Computed values

We ran PBEsol ΔSCF on r2SCAN geometries on interstitial Li next to substitutional Ge (Li_i–Ge_Si) in Si (charge +1, atom: Li with 1 Ge at 2.44 Å and 9 Si at 2.45 to 2.76 Å, part of the defect) (remark: such values missed their lab check, which had only other elements; one k-point can split like atoms by about 0.3 eV) and found that its Li 1s core-level binding energy shift relative to interstitial Li in charge state +1 is 0.04 eV. When interstitial Li (Li_i) in ZnO (charge +1, atom: Li with 3 O at 1.92 Å and 6 Zn at 2.40 to 2.48 Å, part of the defect) is calculated with HSE06 ΔSCF on r2SCAN geometries (remark: such values missed their lab check, which had only other elements), the Li 1s core-level shift with respect to Li_Zn in the -1 charge state is 2.71 eV. When a vacancy on the O sublattice next to Zn-site Li (V_O–Li_Zn) in ZnGaInO4 (space group P2/m) (Ga and Zn ordered in rows, charge -1, on the O site with 1 Zn at 1.98 Å and 3 In at 2.15 to 2.17 Å, atom: Li with 4 O at 1.92 to 2.05 Å, part of the defect) is calculated with r2SCAN ΔSCF (remark: such values missed their lab check, which had only other elements), the Li 1s core-level shift with respect to Li_Zn in the -1 charge state is 0.27 eV, the initial-state contribution to the Li 1s core-level shift relative to substitutional Li on the Zn site in charge state -1 is 0.39 eV and the final-state component of the Li 1s CLS (vs. Li_Zn with q = -1) is -0.12 eV.